Simulation summary

PBEsol run on NiAl [Pm-3m], step along [011] on the Al-ended (100) surface, unreconstructed, one layer high, from the vicinal (2 -1 1) surface with terraces 4.0 Å wide, third lowest-energy edge termination in PBEsol at midway chemical potentials, whose least coordinated atom is Al with 4 neighbours, with 1 more Al atom per period than the crystal and its terraces would have, for the Al atom with 11 neighbours within 2.98 Å finished: z − z_bulk (z along the outward normal of the vicinal surface) = 0.02 Å, average change from bulk in the lengths of bonds to neighboring atoms = -0.5 %
r2SCAN run on LiTaO3 [R3c], (11-20) surface, LiNbO3-type structure, 15.4 Å slab, relaxed in the 1×1 cell, a cut that shares one atomic plane's atoms between the two sides, with Li and Ta outermost on both sides, for the outermost O atom (remark: may depend on the slab's thickness; the slab may have begun to change phase, so it may depend on the thickness) finished: outward relaxation relative to the bulk-terminated position = 1.61 Å, in-plane shift Δr_∥ from the bulk lattice site = 3.50 Å, Bader charge = -1.11 e, nearest O–Ta separation = 1.768 Å
PBEsol run on molybdenum disilicide, [3-31] step on the (110) surface, C11b structure, unreconstructed, one layer high, from the vicinal (4 3 -3) surface with terraces 7.9 Å wide, mean over the Si atoms with 9 neighbours within 3.13 Å finished: z − z_bulk (z along the outward normal of the vicinal surface) = 0.15 Å, average change from bulk in the lengths of bonds to neighboring atoms = 0.9 %
PBEsol run on titanium nitride [No. 225], [010] step on the (100) surface, unreconstructed monatomic step, vicinal (601) surface, terrace width 12.6 Å, averaged over Ti atoms with coordination number 5 (cutoff 2.53 Å) finished: z − z_bulk (z along the outward normal of the vicinal surface) = -0.14 Å, average change from bulk in the lengths of bonds to neighboring atoms = -1.6 %, ε_d − E_F (occupied states only) = -3.56 eV
PBEsol run on cobalt disilicide, close-packed A-step edge (square microfacet) on the (111) face, fluorite structure, unreconstructed, terrace ending in a whole Si-Co-Si layer, one layer high, from the vicinal (113) surface with terraces 5.4 Å wide, third lowest-energy edge termination in PBEsol at midway chemical potentials, whose least coordinated atom is Co with 4 neighbours, with 1 fewer Si atom per period than the crystal and its terraces would have, mean over the Si atoms with 9 neighbours within 2.76 Å finished: z − z_bulk (z along the outward normal of the vicinal surface) = -0.03 Å, average change from bulk in the lengths of bonds to neighboring atoms = -1.1 %
PBEsol run on molybdenum [No. 229], ledge along [0-11] characteristic of vicinal planes tilted towards (100) from the (211) face, unreconstructed monatomic step, vicinal (411) surface, terrace width 4.5 Å, Mo atom with coordination number 10 (cutoff 3.25 Å) finished: z − z_bulk (z along the outward normal of the vicinal surface) = -0.10 Å, average change from bulk in the lengths of bonds to neighboring atoms = -1.5 %, ε_d − E_F (occupied states only) = -2.25 eV
PBEsol run on ruthenium [No. 194], alternating A- and B-type close-packed steps on the (0001) surface, stepped (01-14) face without reconstruction, monolayer steps, 4.7 Å terrace width, two alternating steps averaged, mean of the 7-coordinate Ru atoms counting bonds up to 3.15 Å finished: z − z_bulk (z along the outward normal of the vicinal surface) = -0.14 Å, average change from bulk in the lengths of bonds to neighboring atoms = -2.5 %, ε_d − E_F (occupied states only) = -2.58 eV
PBEsol run on WSi2, step along [1-11] on the (110) surface, C11b structure, unreconstructed, one layer high, from the vicinal (3 2 -1) surface with terraces 9.8 Å wide, lowest-energy edge termination in PBEsol at midway chemical potentials, whose least coordinated atom is Si with 5 neighbours, stoichiometric, for the W atom with 7 neighbours within 3.13 Å finished: z − z_bulk (z along the outward normal of the vicinal surface) = -0.15 Å, average change from bulk in the lengths of bonds to neighboring atoms = -2.3 %, ε_d − E_F (occupied states only) = -2.33 eV
PBEsol run on ruthenium aluminide [No. 221], [1-10] step on the (110) surface, unreconstructed monolayer-high step on vicinal (5 5 -1) with 14.9 Å wide terraces, second most favorable edge termination in PBEsol at the midpoint of the chemical potential range, 7-fold Ru as its least coordinated atom, Al-deficient by 0.5 atoms per step repeat compared with bulk plus terraces, average for 10-fold coordinated Al with a 3.09 Å bond cutoff finished: z − z_bulk (z along the outward normal of the vicinal surface) = -0.02 Å, average change from bulk in the lengths of bonds to neighboring atoms = -0.5 %
PBEsol run on copper [No. 225], A-step kink (close-packed edge, square microfacet) on (111) terraces, averaged over copper atoms having 10 neighbors within a 3.03 Å radius, from high-index (659) without reconstruction, 8.8 Å between kinks, terraces of width 8.3 Å finished: z − z_bulk (z along the outward normal of the vicinal surface) = 0.05 Å, average change from bulk in the lengths of bonds to neighboring atoms = 0.0 %, ε_d − E_F (occupied states only) = -2.67 eV
PBEsol run on iridium [No. 225], [010] step on the (100) surface, unreconstructed monatomic step, vicinal (401) surface, terrace width 7.7 Å, Ir atom with coordination number 11 (cutoff 3.25 Å) finished: z − z_bulk (z along the outward normal of the vicinal surface) = 0.04 Å, average change from bulk in the lengths of bonds to neighboring atoms = -0.8 %, ε_d − E_F (occupied states only) = -3.74 eV
r2SCAN run on magnesium aluminate [No. 227], (311) face, spinel structure, 14.6 Å slab, relaxed in the 1×1 cell, a cut that shares one atomic plane's atoms between the two sides, with O outermost on both sides, on one of the slab's two faces, for the Al atom 0.93 Å below the outermost atom (remark: may depend on the slab's thickness) finished: outward relaxation relative to the bulk-terminated position = -0.07 Å, in-plane shift Δr_∥ from the bulk lattice site = 0.16 Å, Bader charge = 2.49 e, nearest Al–O separation = 1.828 Å
PBEsol run on nickel disilicide, B-steps, running along a close-packed direction with triangular microfacets, on the (111) surface, fluorite structure, unreconstructed, terrace ending in a whole Si-Ni-Si layer, one layer high, from the vicinal (221) surface with terraces 11.0 Å wide, second lowest-energy edge termination in PBEsol at midway chemical potentials, whose least coordinated atom is Ni with 4 neighbours, with 1 fewer Si atom per period than the crystal and its terraces would have, for the Ni atom with 7 neighbours within 2.80 Å finished: z − z_bulk (z along the outward normal of the vicinal surface) = 0.02 Å, average change from bulk in the lengths of bonds to neighboring atoms = -0.2 %, ε_d − E_F (occupied states only) = -3.15 eV
r2SCAN run on zinc [No. 194], (10-10) face, 15.8 Å thick slab, relaxed (1×1) surface, cleaved between atomic layers 1.51 Å apart, Zn atom 0.14 Å below the topmost atom (remark: may depend on the slab's thickness) finished: outward relaxation relative to the bulk-terminated position = 0.38 Å, in-plane shift Δr_∥ from the bulk lattice site = 0.31 Å, Bader charge = 0.02 e, d_min(Zn-Zn) = 2.608 Å
PBEsol run on tungsten [No. 229], [001] step on the (110) surface, unreconstructed monatomic step, vicinal (320) surface, terrace width 11.2 Å, W atom with coordination number 11 (cutoff 3.28 Å) finished: z − z_bulk (z along the outward normal of the vicinal surface) = 0.01 Å, average change from bulk in the lengths of bonds to neighboring atoms = -0.3 %, ε_d − E_F (occupied states only) = -2.40 eV
r2SCAN run on gallium nitride [No. 186], (10-10) face, N atom 0.88 Å beneath the outermost atom of a 19.3 Å wurtzite slab, cleaved across a 1.84 Å interplanar gap to expose Ga and N on each face and relaxed with 1×1 periodicity finished: outward relaxation relative to the bulk-terminated position = 0.01 Å, in-plane shift Δr_∥ from the bulk lattice site = 0.01 Å, Bader charge = -1.59 e, nearest N–Ga separation = 1.901 Å
PBEsol run on aluminum [No. 225], [11-2]-oriented open step edge on the (111) face, unreconstructed monatomic step, vicinal (243) surface, terrace width 8.5 Å, Al atom with coordination number 10 (cutoff 3.41 Å) finished: z − z_bulk (z along the outward normal of the vicinal surface) = 0.16 Å, average change from bulk in the lengths of bonds to neighboring atoms = 0.9 %